## baddeleyite-type HfO₂, Fe-on-Hf substitution, total magnetic moment 4 μB for q = 0 and 5 μB for q = -1
DFT (r2SCAN) results
remark: the spin is unsure; this method missed its lab check
transition level above valence band (0/-1): 0.60 eV
transition level below conduction band (0/-1): 3.98 eV

## cristobalite-like GeSe₂ (space group I-42d), Sn-on-Ge substitution
r2SCAN+rVV10 results
distance from the Sn atom to its nearest neighbour, Se (charge -2): 2.69 Å
displacement of the Sn atom from the lattice site (charge -2): 0.55 Å

## baddeleyite (ZrO₂), Rh-on-Zr substitution
DD-RSH-CAM results
remark: less sure for a partly filled d or f shell; an unsure finite-size correction; the carriers may be the host's own; a charge may not be stable
transition level above valence band (+5/+3): 0.85 eV
transition level below conduction band (+5/+3): 5.44 eV

## alpha-quartz SiO₂ (space group P3₂21), interstitial Ag, charge +2, spin 1/2, about C2 symmetry, nucleus: Ag with 6 O at 2.06 to 2.50 Å, part of the defect and with the most spin
r2SCAN on HSE06 geometries results
net spin on the atom (in its Voronoi cell): 0.473 electrons

## amorphous indium gallium zinc oxide with an atomic ratio of In:Ga:Zn = 1:3:6, O atom (neighbours Ga at 1.86 Å (which has 3 O), Zn at 1.95 Å (4 O), Zn at 1.99 Å (4 O), Zn at 2.20 Å (5 O); 2.77 Å from the defect) at an O vacancy (charge +1; the missing O was bonded to 1 Ga and 2 Zn; nearest metals Ga at 1.6 Å, Zn at 1.7 Å, Zn at 2.6 Å, Ga at 3.0 Å and Zn at 3.7 Å)
LAK on r2SCAN geometries results
remark: a learned potential made the glass; this form is never the stable one in HSE06
net s spin on the atom (in its PAW sphere): 0.004 electrons
net p spin on the atom (in its PAW sphere): 0.070 electrons

## P at the (20-21)[1-210] symmetric tilt grain boundary of hcp Ru, area per solute atom of 0.72 nm²
DFT (r2SCAN) results
remark: not checked against measurements; the host has moments that may be an artifact
free-surface segregation energy from a substitutional site in bulk Ru (negative if bound) (solute left where the cleavage finds it): -2.56 eV

## rutile SnO₂, Ga-on-Sn substitution, defect charge -1, conc. 1E20 cm-3, w/o free-carrier scattering, directional avg.
r2SCAN + T-matrix and Boltzmann transport results
remark: this method missed its lab check on dopants that give free carriers; the defect's scattering is probably a little low
lattice thermal conductivity at 300 K (with only the defect's force-constant change): 42.2 W/(m K)

## AbbA CbA-stacked antiparallel heterobilayer of SnS₂ on GaS, stacking listed bottom to top, anions in uppercase, layers strained to a common in-plane lattice constant
rev-vdW-DF2 with spin-orbit coupling results
remark: not checked against measurements
valence band maximum relative to the vacuum above (at 0.24 of the way from Γ to K): -6.321 eV
share of the valence band maximum on layer 1 from the bottom: 89 %
share of the valence band maximum on layer 2 from the bottom: 11 %
conduction band minimum relative to the vacuum above (at M): -5.395 eV
share of the conduction band minimum on layer 1 from the bottom: 3 %
share of the conduction band minimum on layer 2 from the bottom: 97 %

## Cu₃Au (space group Pm-3m), 1/2[1-10](111) slip, slip between atomic layers 2.09 Å apart, 3% compression along the plane normal, energies as enthalpies at fixed normal stress
LDA on r2SCAN geometries results
remark: not checked against measurements
unstable stacking fault energy (relaxed only along the normal): 752 mJ/m²
fault energy after the whole slip (relaxed only along the normal): 184 mJ/m²

## an O vacancy in amorphous In-Ga oxide (In:Ga = 1:1), Fermi level at the conduction band minimum, against ½O2
DD-PBE0 results
remark: a learned potential made the glass; not checked against measurements
standard deviation over samples of the lowest formation energy plus long-range migration barrier (charge +2): 0.24 eV

## interstitial H in amorphous In-Ga-Zn oxide (In:Ga:Zn = 5:1:3)
HISS results
remark: a learned potential made the glass; leaves out levels buried in the valence band
standard deviation over sites of the filled Kohn-Sham level of H (charge -1): 0.25 eV

## Mo adatom at a close-packed step on Mo(110) with Al at alternate step-edge sites
transition-state theory on r2SCAN+rVV10 results
remark: this method missed its lab check on barriers; the adatom is metastable, as it's lower once it enters or rearranges the surface; the slab's magnetism may be an artefact; the added element's arrangement is assumed
rate per path of descending the step by a hop (25 °C): 4e-21 s⁻¹
rate per path of descending the step by a hop (100 °C): 1.9e-14 s⁻¹
rate per path of descending the step by a hop (250 °C): 8e-07 s⁻¹
rate per path of descending the step by a hop (400 °C): 0.013 s⁻¹